Simulation summary

| compound | symmetry | system | method | remark | result |
|---|---|---|---|---|---|
| Si2H6* → 2 SiH3* on Si-terminated tetragonal MoSi2(112) with 6.5 Br/nm² preadsorbed | - | cell cross-section 1.24 nm^2 | harmonic transition-state theory on r2SCAN+rVV10//rev-vdW-DF2 | the same calculation in rev-vdW-DF2 missed its lab check on clean surfaces' barriers; the surface itself rearranges; the layer has a lower arrangement that the search missed; DFT didn't follow the whole path | lg(k_fwd/s⁻¹) at 200 °C -7.8; lg(k_fwd/s⁻¹) at 300 °C -4.6; lg(k_fwd/s⁻¹) at 400 °C -2.3 |
| magnesium and hafnium co-doped AlN, hexagonal BN-like polymorph with planarity enforced, 8.33% and 8.33% of cation sites respectively | - | Al40Mg4Hf4N48 SQS supercell, one configuration, coherent with wurtzite (0001) at +3% biaxial strain | r2SCAN+rVV10 | - | cell volume normalized per cation site 19.98 Å^3; ratio of the c to the a lattice parameter 1.324; average in-plane normal stress, (σ1 + σ2)/2, tension positive -11.4 GPa |
| amorphous Nb2O5 | - | reaction Nb-O + CH3OH → Nb-OCH3 + H-O of one molecule with one Nb-O bond, at one 1.83 Å bond picked as typical, with the attacked Nb bonded to 5 O, and the leaving O to 2 Nb at an angle of 136° to the bond, at the transition state | r2SCAN+rVV10 | a learned potential made the glass; other bonds change too; the attacked bond doesn't fully break; the search may have missed a lower form | imaginary frequency ωi of the unstable mode in an otherwise rigid glass 1004 cm-1; distance of the departing oxygen atom from the attacked niobium atom 1.93 Å; internuclear distance r between the attacked niobium and the oxygen of the attacking molecule 2.67 Å; d(O_molecule–H_transferred) 1.22 Å; internuclear distance r from the migrating H to the leaving-group O 1.24 Å |
| monoclinic ZrO2 | P21/c | Mg on Zr's site next to interstitial H, charge 0, spin 1/2, about C1 symmetry, nucleus: Zr with 7 O at 2.05 to 2.31 Å, 2.12 Å from the atom with the most spin | HSE06 hybrid DFT | this charge is never the stable one; the isotropic part is numerically unsure by about 3 MHz; the isotropic part lacks core polarization | A(⁹¹Zr) principal value (smallest in magnitude) 9.32 MHz; intermediate-magnitude principal value of the ⁹¹Zr hyperfine tensor 10.3 MHz; ⁹¹Zr principal hyperfine coupling constant of largest magnitude 11.2 MHz |
| adsorbate-free Ge(001)-(2x1) | - | band of the bend of GeH bonded to three Ge (2 modes per cell) at the reacting site after the step GeH4(g) → GeH3* + H* (at the two atoms of one dimer (bare Ge and bare Ge)), supercell cross-section 2.6 nm² | DFT (PBEsol) | not checked against measurements; the product may have lower forms | out-of-plane IR intensity per cell 0.3 km/mol |
| amorphous In-Ga oxide (In:Ga = 1:5) | - | O atom (bonded to 3 Ga; 2.36 Å from the defect) at an O vacancy holding two H (charge 0; as two H on metals; the missing O was bonded to 3 Ga; nearest metals Ga at 2.0 Å, Ga at 2.1 Å, Ga at 2.5 Å, Ga at 3.4 Å and In at 3.5 Å) | HSE06 on r2SCAN geometries | such values missed their lab check; a learned potential made the glass | nuclear quadrupole coupling constant C_Q of ¹⁷O 5.49 MHz |
| gaseous BCl2(OSiMe3) | - | name: dichloro(trimethylsiloxy)borane | CCSD(T)//ωB97X-D3(BJ) | not checked against measurements; the ion is at best metastable; a dipole-bound anion wouldn't show in this basis | EA_ad -0.19 eV |
| a-HfO2, initially bare, after adding HF at 10.0 nm⁻² | - | recoil ejection of H from the surface, H bonded to 1 surface F atom and 2.12 Å lower than the highest atom, initial velocity along the outward normal, 1.19 nm² supercell, T = 0 K | r2SCAN molecular dynamics | not checked against measurements; a weaker kick sends it skimming sideways, and might free it in the end; a learned potential made the glass | threshold energy for recoil ejection 7.51 eV; ratio of threshold recoil energy to frozen-atom removal energy 1.25 |
| wurtzite GaN | - | complex formed by a substitutional lithium impurity at the gallium site and the fluorine interstitial (Li_{Ga}–F_{i}), charge -2, spin 1/2, about Cs symmetry, nucleus: N with 4 Ga at 1.93 to 1.97 Å, 2.76 Å from the atom with the most spin | PBEsol on HSE06 geometries | - | ¹⁴N isotropic hyperfine coupling constant 11.8 MHz; axial part b of the ¹⁴N hyperfine interaction (A∥ = a_iso + 2b) 4.19 MHz; ¹⁴N NQCC 0.12 MHz; Voronoi spin population of the atom 0.080 electrons |
| In-Zn-O in the amorphous phase (In:Zn at. ratio 1:5) | - | 12 O atoms (those within 4 Å of the defect) at an O vacancy (charge 0; the missing O was bonded to 2 In and 2 Zn; nearest metals In at 1.5 Å, Zn at 2.0 Å, In at 2.5 Å, Zn at 2.5 Å and Zn at 3.3 Å) | r2SCAN meta-GGA | not checked against measurements; a learned potential made the glass; includes a lasting rearrangement of the glass | mean O 1s binding energy shift in the initial-state approximation, relative to the same atoms without the defect 0.13 eV |
| zinc blende GaAs | - | complex formed by a substitutional zinc impurity at the gallium site and the hydrogen interstitial (Zn_{Ga}–H_{i}), charge state 0, C_3v symmetry | r2SCAN meta-GGA | - | defect bond length d_H-As from a single-k-point calculation in the 64-site supercell 1.516 Å; total spin magnetic moment 0 μB |
| α-quartz SiO2 | P3221 | S on O's site next to Sn on Si's site, in its lowest form at each charge | r2SCAN meta-GGA | not checked against measurements | relaxation volume ΔV_rel of the 0 charge state 37.9 Å^3; slope of the defect formation energy versus biaxial strain in the (001) plane (tensile positive) for charge state 0 -158 meV/%; strain sensitivity of the defect formation energy under [100] uniaxial tensile stress, signed minimum over orientations (q = 0) -110 meV/%; maximum ∂E_form/∂ε over orientations, uniaxial tension along [100] with lateral relaxation, charge state 0 -10 meV/% |
| amorphous Al3O3N | - | one Ne atom, at one cell's bottleneck, in a ring of 5 Al, 1 N and 4 O atoms, centred 1.8 Å from the nearest atom of the undisturbed glass, closest contact Ne to O 2.22 Å, at the transition state | r2SCAN+rVV10 | a learned potential made the glass; bonds of the glass change | largest harmonic wavenumber of the guest species with the host immobilized 410 cm-1; 2nd highest harmonic vibrational wavenumber of the guest in the rigid glass 290 cm-1 |
| B4C | Cm | interstitial Ar, with the pure elements as reservoirs | rev-vdW-DF2 with HSE06 band edges | a lower state may be missing; the guest may have taken a host atom's site; not checked against measurements | midgap formation energy 10.84 eV; thermodynamically stable charge state at EF = E_VBM + Eg/2 0.00 e |
| alpha-Al2O3 | No. 167 | molybdenum interstitial (Mo_{i}), charge +2, spin 1, about S6 symmetry, nucleus: Al with 6 O at 1.79 to 2.13 Å, 2.3 Å from the atom with the most spin, mean of 2 alike | DD-PBE0 on HSE06 geometries | - | ²⁷Al CQ -7.01 MHz; Voronoi spin population of the atom -0.001 electrons |
| amorphous Ta3N5 network | - | reaction Ta-N + HCl → Ta-Cl + H-N of one molecule with one Ta-N bond, single representative site, r(Ta–N) = 2.04 Å, 5 N on the attacked Ta, 4 Ta on the leaving N, angles to the bond 97°/98°/140° | PBE0-D3(BJ) on r2SCAN+rVV10 geometries | the same calculation in r2SCAN+rVV10 missed its lab check on reaction energies; a learned potential made the glass; other bonds change too; the search is unsure in glasses with a metal; the molecule splits at another bond first; the attacked bond doesn't fully break | ΔE_rxn (vs. free molecule + empty glass, negative = favourable) 0.82 eV |
| reactant complex (RC) for the ligand-exchange reaction MoHCl4 + BH3 → MoH2Cl3 + BH2Cl in the gas phase | - | calculated as a doublet | r2SCAN-D4//ωB97X-D3(BJ) (ωB97X-V for some structures) | not checked against measurements | H_rel (298 K, separated reactants as zero) -94.3 kJ mol⁻¹ |
| H_i at the SiO2/GaN interface for both polarities of GaN | - | 1.8 Å from interface 1 into the amorphous SiO2 layer, Ga-polar GaN(0001) in contact with a-SiO2, +1 charge state bonded to 1 O, -1 charge state bonded to 1 Si | HISS | one site in one model; a metastable level in HSE06; includes a wider rearrangement of the stack; the H stays a proton, with its electrons on the stack's own atoms; its depth differs with its charge; the same calculation in HSE06 missed its lab check | Et − Ev (+1/0), GaN 3.97 eV |
| C on O's site with added H near the interface of amorphous Al2O3 on bixbyite In2O3(001) | - | 2.5 Å into the bixbyite In2O3 from interface 1 | r2SCAN meta-GGA | one site in one model; includes a wider rearrangement of the stack; the passivant doesn't stay bonded at the defect; an unsure charge correction; its depth differs with its charge; not checked against measurements | BE w.r.t. free H atom (positive = bound, EF at bixbyite In2O3 CB edge) 2.71 eV |
| Si–Ge bond cleavage in Si(GeH3)(OH)2-GeH3 (a cluster model of SiGe) by F⁻ in aqueous solution | - | no extra explicit H2O, [etchant] = 1 M, associative mechanism | B3LYP-D4/C-PCM | this method missed its lab check; with so few waters the barrier may be far off; ωB97M-V's barriers for Ge and SiGe are far above those from measured etch rates | increase in Gibbs energy at 25 °C across the pair of points setting the barrier in ωB97M-V 35.0 kJ mol⁻¹ |
| C | No. 227 | substitutional platinum atom (Pt_{C}), energetically preferred configuration in each charge state | DD-r2SCAN | - | defect relaxation volume in charge state +1 at EF = E_VBM 13.8 Å^3; Ω_rel for q = +1 with EF at the conduction-band minimum 14.7 Å^3; linear strain dependence of the formation energy under in-plane biaxial tension on (001), defect charge +1, Fermi level pinned at the valence band edge -722 meV/%; minimum ∂E_form/∂ε over orientations, uniaxial tension along [110] with lateral relaxation, charge state +1, Fermi level at Ev -402 meV/%; max ∂E_form/∂ε for [110] uniaxial stress, tension positive, maximum taken over orientations, charge state q = +1, εF = VBM -312 meV/% |
| cyclo[CH(SiCl3)CHCHCHCH] adsorbed on Si/Ti-terminated C54-TiSi2(131) (axes a < b < c) | - | - | r2SCAN+rVV10//rev-vdW-DF2 | the same calculation in rev-vdW-DF2 missed its lab check; some starts fell apart, so it may be short-lived | chemisorption or physisorption energy (negative if bound) -1.91 eV; E_f (vs. HCl(g), SiH4(g), CH4(g), H2(g)) 2.17 eV |
| In-Ga-O in the amorphous phase (In:Ga at. ratio 1:2) | - | O atom (bonded to 1 In and 2 Ga; 3.49 Å from the defect) at an O vacancy holding one H (charge -1; as H on metal; the missing O was bonded to 1 In and 2 Ga; nearest metals Ga at 1.6 Å, In at 1.7 Å, Ga at 2.1 Å, Ga at 3.2 Å and Ga at 3.8 Å) | HSE06 on r2SCAN geometries | such values missed their lab check; a learned potential made the glass; metals trap two of the electrons, and in HSE06 such forms are almost never as stable as charge +1 | nuclear quadrupole coupling constant C_Q of ¹⁷O 5.47 MHz |
| silicon-rich hydrogenated amorphous silicon nitride (SiN:H) with 13% H (modelled as Si52N56H16) | - | reaction Si-N + HBr → Si-Br + H-N of one molecule with one Si-N bond, at one 1.78 Å bond picked for a low transition state, with the attacked Si bonded to 3 N and 1 Si, and the leaving N to 3 Si at angles of 103° and 113° to the bond | rev-vdW-DF2 on r2SCAN+rVV10 geometries | the same calculation in r2SCAN+rVV10 missed its lab check on reaction energies; the glass is a bond-switching model; the attacked bond doesn't fully break | ΔE_rxn (vs. free molecule + empty glass, negative = favourable) -0.68 eV |
| Mo (bcc) grain boundary (Σ3, twist, (110) plane) with Ge solute | - | solute coverage of one atom per 0.84 nm² | RPBE | only its sign in r2SCAN was checked against measurements | solute-induced change in the work of separation per solute atom in the Rice-Wang model, lowest-energy site on either fracture surface (negative = embrittling) -1.38 eV |
| the reaction RuCl(CO)* → RuCl* + CO* on Al/Ru-terminated RuAl(110) | - | - | r2SCAN+rVV10//rev-vdW-DF2 | this method puts whole depositions too far uphill; the slab's lower magnetic state isn't used | reaction energy at infinite separation of the adsorbed species -0.16 eV |
| amorphous InGaZnO4 surface model (OH coverage = 6.9 nm⁻²) | - | band of the In-O stretch of O bonded to two Ga and In (mixed with the Ga-O stretch of O bonded to two Ga and In; skeletal bend at Ga bonded to five O; one mode per cell) at the reacting site before the step O-GaMe2* + H2O → O-GaMe(OH)* + CH4 (earlier: GaMe3 binds at O-H and loses Me as CH4), supercell cross-section 1.2 nm² | DFT (PBEsol) | not checked against measurements; one small patch, and a learned potential made the glass; noisy force constants; rough, from few k-points | IR intensity per cell summed over both in-plane directions 75 km/mol |
| LaAl2 | No. 227 | complex formed by the carbon interstitial and an aluminum-site vacancy (C_{i}–V_{Al}) | r2SCAN meta-GGA | probably only metastable against splitting into two defects | relaxation volume V_rel calculated with a supercell of 192 lattice sites 1.2 Å^3; separation between the defect atom and its nearest Al neighbour 1.97 Å; C defect to vacant-site-center distance 1.77 Å; QTAIM charge of the C defect atom -2.35 e |
| TiSi | No. 62 | solute Cu atoms, chemical potentials bounded by the elemental phases or spontaneous vacancy formation, competing compounds not considered | RPBE on r2SCAN geometries | not checked against measurements | equilibrium Ea for interstitial diffusion from the ground-state site, Ti-rich 4.88 eV; equilibrium Ea for interstitial diffusion from the ground-state site, Si-rich 3.40 eV |
| clean RuO2(110) | - | ordered monolayer of the thiol C8H18S (R-SH → RS* + H*, R = octyl, H* on a surface anion), surface density 3.4 molecules per nm², 2 in each cell | rev-vdW-DF2 | this kind of calculation missed its lab check; r2SCAN+rVV10's magnetism here may be an artefact; such changes were mostly too negative; without spin, though the layer may be magnetic | ΔWF upon coating -0.85 eV |
| Ga-Zn-O in the amorphous phase (Ga:Zn at. ratio 1:1) | - | Zn atom (bonded to 5 O; 3.90 Å from the defect) at interstitial H (charge -1; as H on metal; nearest metals Zn at 1.7 Å, Zn at 1.8 Å, Ga at 3.0 Å, Ga at 3.1 Å and Ga at 3.1 Å) | LAK on r2SCAN geometries | such values missed their lab check; a learned potential made the glass; usually not the lowest form at this charge; the sign means little, as η is near 1 | C_Q(⁶⁷Zn) 19.9 MHz |
| HfO2/SiO2 bilayer on (110) silicon | - | O atom (bonded to 1 Si at 1.62 Å and 1 Hf at 1.95 Å with an angle of 144°; 4.9 Å from the defect's centre; 2.0 Å into the amorphous SiO2 from the SiO2/HfO2 interface nearest the channel's upper face) at an O vacancy (charge 0; 0.6 Å into the amorphous SiO2 from the SiO2/HfO2 interface nearest the channel's upper face) in a stack | PBEsol ΔSCF on HSE06 geometries | atoms' shifts narrowly missed their lab check; one small model of the interface | O 1s BE shift vs. the mean BE inside defect-free a-SiO2 on the channel's top surface -1.06 eV; initial-state contribution to the O 1s core-level shift, referenced to the mean line in the defect-free amorphous SiO2 on the channel's upper face -0.43 eV; final-state (core-hole screening) term of the O 1s binding-energy shift relative to the average line in the amorphous SiO2 on the channel's top face without the defect -0.63 eV |